{"compound": "3C-SiC", "system": "substitutional Ag on the Si site (AgSi), 3C polytype, charge +1, spin 1, about C3v symmetry, nucleus: Ag with 4 C at 2.13 to 2.14 Å, part of the defect, 2.13 Å from the atom with the most spin", "method": "DD-PBE0 on HSE06 geometries", "site spin magnetisation (Voronoi-cell integration) [electrons]": 0.283}
{"compound": "monoclinic HfO₂", "space_group": "P2₁/c", "system": "S–S complex (SO–SO), charge -1, spin 1/2, on the O site with 3 Hf at a mean 2.08 Å and the O site with 3 Hf at a mean 2.08 Å, about C1 symmetry, nucleus: S with 4 Hf at 2.43 to 2.89 Å and 4 O at 2.65 to 2.74 Å, part of the defect, 2.45 Å from the atom with the most spin", "method": "DD-PBE0 on HSE06 geometries", "site spin magnetisation (Voronoi-cell integration) [electrons]": 0.007}
{"compound": "Si", "system": "Te–C complex (TeSi–CSi), charge +1, spin 1/2, about C3v symmetry, nucleus: Si with 4 Si at 2.35 to 2.36 Å, 5.51 Å from the atom with the most spin, mean of 3 alike", "method": "DD-PBE0 on HSE06 geometries", "remark": "sensitive to the k-mesh", "site spin magnetisation (Voronoi-cell integration) [electrons]": 0.014}